First-principles data

r2SCAN predicts that cubic Laves phase TiCr₂ has a N(E) within ~0.4 eV of EF of 0.587 states/eV per atom.
HSE06 gives Nb₃AlCN (P3̄m1, trigonal) a N(E) within ~0.4 eV of EF of 0.340 states/eV per atom.
HSE06 predicts that Ta₅Nb₃Pt₂ (Amm2, orthorhombic) has a N(E) within ~0.4 eV of EF of 0.828 states/eV per atom and a ΔE_mix vs. Fmmm Nb₄Pt and Fmmm Ta₄Pt of 2.368 meV atom⁻¹.
r2SCAN gives Mg₃CdPt₄In₄ (P4̄3m, cubic) a N(E) within ~0.4 eV of EF of 0.411 states/eV per atom, a highest zone-center phonon frequency of the computed cell of 239.4 1/cm and a ΔE_mix vs. F4̄3m MgPtIn and F4̄3m CdPtIn of -2.167 meV atom⁻¹.
r2SCAN+D3(BJ) gives V₈TeSe₃ (I4mm, tetragonal) a N(E) within ~0.4 eV of EF of 0.758 states/eV per atom, a highest zone-center phonon frequency of the computed cell of 333.7 1/cm and a ΔE_mix vs. P4/nmm V₂Se and P4/nmm V₂Te of 3.680 meV atom⁻¹.
PBEsol gives RuCoGa₂ (C2/m, monoclinic) (remark: doubtful: two programs disagree under PBEsol) a N(E) within ~0.4 eV of EF of 0.705 states/eV per atom.
PBEsol gives MnNiAl₂ (Cmmm, orthorhombic) a N(E) within ~0.4 eV of EF of 0.490 states/eV per atom, an electron spin polarization in an energy window around EF of -24.09 %, a highest zone-center phonon frequency of the computed cell of 360.4 1/cm and a largest on-site spin moment of 2.125 μ_B.
PBEsol+SOC predicts that CaCuO2 (Cmmm) has a N(E) within ~0.4 eV of EF of 0.195 states/eV per atom.
vdW-DF2 predicts that LaMoO₄ (C2/c, monoclinic) has a N(E) within ~0.4 eV of EF of 0.333 states/eV per atom, an electron spin polarization in an energy window around EF of 68.54 % and a largest on-site spin moment of 0.691 μ_B.
r2SCAN-L predicts that Hf₂TaWSi₂ (P4̄m2, tetragonal) has a N(E) within ~0.4 eV of EF of 0.397 states/eV per atom.
v2-sregTM predicts that Zr2VMn (R-3m) (on the lattice of Zr2VW) has a N(E) within ~0.4 eV of EF of 1.119 states/eV per atom and a largest on-site spin moment of 2.054 μ_B.
r2SCAN predicts that CaGe (Cmcm, orthorhombic) has a N(E) within ~0.4 eV of EF of 0.377 states/eV per atom and a highest zone-center phonon frequency of the computed cell of 221.3 1/cm.